orthorhombic CoFe [Imma, #74] by DFT (LDA) (remark: doubtful: it includes the strain energy of another functional's geometry) → formation energy 0.04 eV/atom
rhombohedral LiCo₃Fe₃Si₂Ge₂ [R3m, #160] by WC (remark: doubtful: it includes the strain energy of another functional's geometry) → formation energy -0.31 eV/atom
monoclinic NbAsP [Cm, #8] by DFT (LDA) (remark: doubtful: it includes the strain energy of another functional's geometry) → formation energy -0.68 eV/atom
rhombohedral Al₂O₃ [R-3, #148] by DFT-PBE (remark: doubtful: it includes the strain energy of another functional's geometry) → formation energy -2.88 eV/atom [lab value: Al2O3 (corundum, R-3c): formation enthalpy -1675.7 kJ/mol, or -3.4735 eV/atom (single crystal, 298.15 K, combustion calorimetry)]
ThCd2 [P6/mmm] by r2SCAN+SOC (remark: doubtful: it includes the strain energy of another functional's geometry) → formation energy -0.21 eV/atom
LaSH [P4/nmm] by r2SCAN+SOC (remark: doubtful: it includes the strain energy of another functional's geometry) → formation energy -1.81 eV/atom
hexagonal BiPd [P6₃/mmc, #194] by PW91 (remark: doubtful: it includes the strain energy of another functional's geometry) → formation energy -0.28 eV/atom
triclinic ZnCdSn₂As₂P₂ [P1, #1] by WC (remark: doubtful: it includes the strain energy of another functional's geometry) → formation energy -0.13 eV/atom